## C$_{4}$H$_{6}$N$_{2}$Se$_{3}$ (space group P2$_{1}$/c, monoclinic), constrained to the C$_{4}$H$_{6}$N$_{2}$S$_{3}$ lattice
r²SCAN+D3(BJ) results
remark: doubtful
hole effective mass (harmonic mean over directions): 2.536 mₑ

## HP1-SiS2 (space group P21/c), +2.4% shear strain between [010] and [100]
r²SCAN+D3(BJ) results
hole effective mass (harmonic mean over directions): 1.470 mₑ
E$_{strain}$: 0.460 meV per atom
shear stress component: 0.270 GPa

## PbRuO$_{3}$ (space group P2$_{1}$/m, monoclinic), under an applied pressure of 6 GPa
LDA results
remark: doubtful
hole effective mass (harmonic mean over directions): 0.560 mₑ

## Be$_{2}$Mg$_{3}$Se$_{2}$Te$_{3}$ (space group R3m, rhombohedral), +1% isotropic strain within the (0001) plane
GGA-PBEsol results
hole effective mass (harmonic mean over directions): 0.448 mₑ
E$_{strain}$: 1.278 meV per atom
average in-plane stress (tensile positive): 0.806 GPa

## Cu$_{2}$CdSiSe$_{3}$Te (space group Cm, monoclinic)
r²SCAN results
hole effective mass (harmonic mean over directions): 0.269 mₑ

## A-type yttrium oxide (space group P$\bar{3}$m1, trigonal), uniaxial strain ∥ [11$\bar{2}$0]: -3%
r²SCAN results
hole effective mass (harmonic mean over directions): 0.949 mₑ
E$_{strain}$: 3.344 meV per atom
uniaxial tensile stress (negative in compression): -2.482 GPa

## tantalum pentoxide (space group C2/m, monoclinic)
r²SCAN results
remark: doubtful: it relaxed to a cell whose proportions differ from the given one's by over 8%
hole effective mass (harmonic mean over directions): 1.270 mₑ

## La$_{2}$GeBr$_{2}$ (space group P$\bar{3}$m1, trigonal), +3.38% shear, axes [1$\bar{1}$00] and [11$\bar{2}$0]
r²SCAN+D3(BJ) results
remark: doubtful
hole effective mass (harmonic mean over directions): 0.960 mₑ

## ordered W$_{0.75}$Mo$_{0.25}$O$_{3}$ (space group I4mm, tetragonal)
mTASK results
remark: doubtful
hole effective mass (harmonic mean over directions): 1.522 mₑ

## W3MoSe4Te4 (space group Cm)
r²SCAN+D3(BJ) results
hole effective mass (harmonic mean over directions): 1.155 mₑ

## RbPtO$_{6}$I (space group P312, trigonal)
r²SCAN results
remark: doubtful
hole effective mass (harmonic mean over directions): 6.404 mₑ

## Sr$_{2}$TeBr$_{2}$ (space group R$\bar{3}$m, rhombohedral)
r²SCAN+rVV10 results
hole effective mass (harmonic mean over directions): 0.734 mₑ